{"compound": "Mn₂CoAl", "space_group": "P4mm, tetragonal", "method": "PBEsol", "remark": "doubtful", "density of states within about 0.2 eV of the Fermi energy [states/eV per atom]": 0.349, "average vF [10⁵ m/s]": 1.968, "spin polarization near the Fermi level [%]": 77.69, "Hill-averaged shear modulus GH [GPa]": 124.3, "modulus of elasticity (Hill average) [GPa]": 306.8, "elastic constant C11 [GPa]": 313.3}
{"compound": "CaLaSi₂", "system": "(001)-oriented slab, thickness t ≈ 13 Å (ordered-cell indices), Ge substitution at the outermost Si sites", "method": "HSE06", "density of states within about 0.2 eV of the Fermi energy [states/eV per atom]": 0.366}
{"compound": "Fe₅Ga(100) surface", "space_group": "C2/m, monoclinic", "system": "film thickness 13.8 Å", "method": "PBEsol", "density of states within about 0.2 eV of the Fermi energy [states/eV per atom]": 0.813, "spin polarization near the Fermi level [%]": -17.20, "largest on-site spin moment [μB]": 2.632}
{"compound": "CuIn3", "space_group": "P21/m", "system": "(110) surface, 10.6 Å film", "method": "LDA", "remark": "doubtful", "density of states within about 0.2 eV of the Fermi energy [states/eV per atom]": 0.401}
{"compound": "W₅Ag₃(100) surface", "space_group": "Immm, orthorhombic", "system": "film thickness 8.3 Å", "method": "MS1", "density of states within about 0.2 eV of the Fermi energy [states/eV per atom]": 0.814}
{"compound": "MoP (molybdenum phosphide)", "space_group": "I4₁md, tetragonal", "method": "BEEF-vdW", "density of states within about 0.2 eV of the Fermi energy [states/eV per atom]": 0.612, "average vF [10⁵ m/s]": 3.911}
{"compound": "Hf6Sb2As", "system": "(10-10) film, about 13 Å thick (on the ordered crystal's own axes), with Zr for the outermost Hf", "method": "PBEsol", "density of states within about 0.2 eV of the Fermi energy [states/eV per atom]": 0.740}
{"compound": "Ba₂RhPdGa(100) surface", "space_group": "P4/nmm, tetragonal", "system": "film thickness 8.9 Å", "method": "r2SCAN", "density of states within about 0.2 eV of the Fermi energy [states/eV per atom]": 0.535}
{"compound": "ScZn2", "space_group": "P6/mmm", "system": "(11-20) surface, 10.7 Å film", "method": "LDA", "density of states within about 0.2 eV of the Fermi energy [states/eV per atom]": 1.066}
{"compound": "Y₂RhSn(100) surface", "space_group": "P2₁/m, monoclinic", "system": "film thickness 11.6 Å", "method": "HISS", "density of states within about 0.2 eV of the Fermi energy [states/eV per atom]": 0.511}
{"compound": "ScAl₂Si(100) surface", "space_group": "I4̄m2, tetragonal", "system": "film thickness 3.9 Å", "method": "r2SCAN", "density of states within about 0.2 eV of the Fermi energy [states/eV per atom]": 0.694}
{"compound": "MgRh₂(101̄0) surface", "space_group": "P6₃/mmc, hexagonal", "system": "film thickness 13.2 Å", "method": "HSE06", "density of states within about 0.2 eV of the Fermi energy [states/eV per atom]": 0.478}
{"compound": "Ba2SnBi2", "space_group": "Immm", "system": "(001) surface, 10.2 Å film", "method": "r2SCAN", "density of states within about 0.2 eV of the Fermi energy [states/eV per atom]": 0.513}
{"compound": "HfZr₄Zn(110) surface", "space_group": "P4/mmm, tetragonal", "system": "film thickness 8.9 Å", "method": "r2SCAN+SOC", "density of states within about 0.2 eV of the Fermi energy [states/eV per atom]": 1.519}
{"compound": "L10 VRh(101) surface", "system": "film thickness 8.7 Å", "method": "MS-B86bl", "density of states within about 0.2 eV of the Fermi energy [states/eV per atom]": 1.136}
{"compound": "α′-Ag3In", "space_group": "Pm-3m", "method": "LDA+SOC", "density of states within about 0.2 eV of the Fermi energy [states/eV per atom]": 0.308, "average vF [10⁵ m/s]": 11.82}